Compound	Space group	Case	Theory	Remark	Result
P42/nmc Hf0.5Zr0.5O2 containing 3.12 cation% Al, 3.12 cation% Gd and compensating vacancies on 1.56% of O sites	-	fully relaxed, single Hf15Zr15AlGdO63 SQS	HSE06 on r2SCAN+rVV10 geometries	not checked against measurements; 4f levels left out	calculated electronic band gap (counting any defect levels) 5.75 eV
zinc-blende GaP	F-43m	Cr on Ga's site, charge -1, 4 unpaired electrons, no free-carrier scattering, 1e20 defects/cm³	PBEsol (partly with r2SCAN force constants) + T-matrix and Boltzmann transport	the same calculation in r2SCAN missed its lab check on dopants that give free carriers; the defect's scattering is probably a little low; leaves out scattering by the defect's spin or reorientation; rough, as its electronic state depends on the k-points; sensitive to a small gap between the defect's levels	κ_lat at room temperature with the defect modeled as a pure force-constant perturbation 21.1 W/m-K